DD-PBE0 on HSE06 geometries gives a C–vacancy defect pair (C<sub>Si</sub>–V<sub>N</sub>) in beta-Si<sub>3</sub>N<sub>4</sub> (charge 0, spin 1/2, on the N site with 3 Si at a mean 1.73 Å, about Cs symmetry, nucleus: N with 1 C at 1.45 Å and 2 Si at 1.76 Å, 1.45 Å from the atom with the most spin) (remark: the sign means little, as η is near 1) a ¹⁴N nuclear quadrupole coupling constant of -3.22 MHz.